Compound, Space group, System, Functional, Remark, Result
monoclinic hafnium oxide, "P21/c, monoclinic", "S substitutional on O neighboring a S substitutional on O, charge +1, spin 1/2, on the O site with 3 Hf at a mean 2.08 Å and the O site with 3 Hf at a mean 2.08 Å, about C1 symmetry, nucleus: O with 4 Hf at 2.14 to 2.26 Å, 2.97 Å from the atom with the most spin", r2SCAN on HSE06 geometries, "this charge is never the stable one; the sign means little, as η is near 1", ¹⁷O CQ -0.62 MHz
sapphire (alumina), -, "Cl substitutional on O neighboring a Ge substitutional on Al, charge +1, spin 1/2, about C1 symmetry, nucleus: O with 3 Al at 1.83 to 1.97 Å and 1 Ge at 2.01 Å, 2.01 Å from the atom with the most spin", r2SCAN on HSE06 geometries, this charge is never the stable one, ¹⁷O CQ 2.47 MHz; spin density integrated over the atom's Voronoi cell 0.131 electrons
monoclinic ZrO2, P21/c, "In on Zr's site, charge 0, spin 1/2, about C1 symmetry, nucleus: O with 3 Zr at 2.10 to 2.17 Å and 1 O at 2.33 Å, 2.33 Å from the atom with the most spin", r2SCAN on HSE06 geometries, "a lower, rearranged state exists", ¹⁷O CQ -4.63 MHz; spin density integrated over the atom's Voronoi cell 0.297 electrons
zircon-type hafnium silicate, -, "N substitutional on O neighboring antisite Si on the Hf sublattice, charge 0, spin 1/2, about Cs symmetry, nucleus: O with 1 Si at 1.59 Å and 1 Hf at 1.99 Å, 2.83 Å from the atom with the most spin, mean of 2 alike", r2SCAN on HSE06 geometries, -, ¹⁷O CQ -3.48 MHz; spin density integrated over the atom's Voronoi cell 0.009 electrons
HZO, "Pc, monoclinic", "W substitutional on Hf neighboring a H interstitial defect, polar orthorhombic phase, Hf and Zr in alternate (001) planes, charge 0, spin 1/2, about C1 symmetry, nucleus: O with 1 W at 2.05 Å, 1 H at 2.06 Å, 1 Hf at 2.09 Å and 1 Zr at 2.21 Å, 2.05 Å from the atom with the most spin", r2SCAN on HSE06 geometries, -, ¹⁷O CQ -3.17 MHz; spin density integrated over the atom's Voronoi cell 0.046 electrons
rock-salt magnesium oxide, -, "Ga substitutional on Mg neighboring a Sc substitutional on Mg, charge -1, spin 1/2, about C2v symmetry, nucleus: O with 5 Mg at 1.96 to 2.15 Å, 3.64 Å from the atom with the most spin, mean of 2 alike", r2SCAN on HSE06 geometries, -, ¹⁷O CQ 1.11 MHz; spin density integrated over the atom's Voronoi cell 0.021 electrons